1. amorphous InGaZnO4 (a-InGaZnO4), In atom (bonded to 6 O; 3.44 Å from the defect) at an O vacancy holding one H (charge -1; as H on metal; the missing O was bonded to 2 Ga and 1 Zn; nearest metals Ga at 1.6 Å, Zn at 1.6 Å, Ga at 1.9 Å, Zn at 3.6 Å and Ga at 3.8 Å): r2SCAN meta-GGA (remark: such values missed their lab check, which had only other elements; a learned potential made the glass; metals trap two of the electrons, and in HSE06 such forms are almost never as stable as charge +1; includes a lasting rearrangement of the glass; the sign means little, as η is near 1) quadrupole coupling C_Q of ¹¹⁵In -225 MHz, field-gradient asymmetry η 0.94